First-principles data

Compound & Space group & Case & Functional & Remark & Result \\
\hline
zinc-blende GeSi & F-43m & Y on Si's site, ordered model, charge +1, Y relaxed off the site & HSE06 & rough, as its electronic state depends on the k-points & minimum principal value of the onsite force-constant tensor Φ$_{ii}$ of the yttrium atom 4.4 eV/Å²; on-site IFC of Y (intermediate axis) 7.0 eV/Å²; largest eigenvalue of the on-site force-constant matrix of Y 13.6 eV/Å² \\
GaAs & - & Y on the Ga site (Y$_\text{Ga}$), neutral & HSE06 & from a small supercell, whose images affect the defect strongly & onsite force constant Φ$_{ii}$ of the yttrium atom along any direction 10.4 eV/Å² \\
4H-SiC & P63mc & Y on C's site, 4H polytype, quasi-cubic (k) C site, charge +3, Y relaxed off the site, like an interstitial beside a vacancy & PBEsol & from a small supercell, whose images affect the defect strongly; sensitive to a small gap between the defect's levels & minimum principal value of the onsite force-constant tensor Φ$_{ii}$ of the yttrium atom 9.8 eV/Å²; on-site IFC of Y (intermediate axis) 16.2 eV/Å²; largest eigenvalue of the on-site force-constant matrix of Y 34.9 eV/Å² \\
ZnInGaO$_{4}$ & No. 160 & Y on the In site (Y$_\text{In}$), ordered model, neutral & HSE06 & its small supercell probably lowers the symmetry & minimum principal value of the onsite force-constant tensor Φ$_{ii}$ of the yttrium atom 8.8 eV/Å²; on-site IFC of Y (intermediate axis) 18.2 eV/Å²; largest eigenvalue of the on-site force-constant matrix of Y 18.4 eV/Å² \\
diamond-cubic Ge & Fd-3m & Y on Ge's site, charge -1, Y relaxed off the site & HSE06 & from a small supercell, whose images affect the defect strongly; rough, as an atom is too loosely held to be harmonic & minimum principal value of the onsite force-constant tensor Φ$_{ii}$ of the yttrium atom 4.2 eV/Å²; on-site IFC of Y (intermediate axis) 4.2 eV/Å²; largest eigenvalue of the on-site force-constant matrix of Y 10.3 eV/Å² \\
InP & - & Y on the In site (Y$_\text{In}$), neutral & r2SCAN & - & onsite force constant Φ$_{ii}$ of the yttrium atom along any direction 9.7 eV/Å² \\
GaN & - & Y on the Ga site (Y$_\text{Ga}$), neutral & PBEsol & from a small supercell, whose images affect the defect strongly & minimum principal value of the onsite force-constant tensor Φ$_{ii}$ of the yttrium atom 17.7 eV/Å²; on-site IFC of Y (intermediate axis) 21.0 eV/Å²; largest eigenvalue of the on-site force-constant matrix of Y 21.0 eV/Å² \\